Calculated properties

RbLi6(BO3)2F in Pnma | DFT-r2SCAN (remark: without LO-TO splitting) | highest zone-center phonon frequency 1387 cm⁻¹
Nd(HCO₂)₃ in No. 160 | DFT-r2SCAN (remark: without LO-TO splitting) | highest zone-center phonon frequency 3041 cm⁻¹
Rb4(O2)3 in P1 | DFT-r2SCAN (remark: without LO-TO splitting) | highest zone-center phonon frequency 1085 cm⁻¹
Sc₃Ti₅N₈ in No. 166 | DFT-r2SCAN (remark: without LO-TO splitting) | highest zone-center phonon frequency 647 cm⁻¹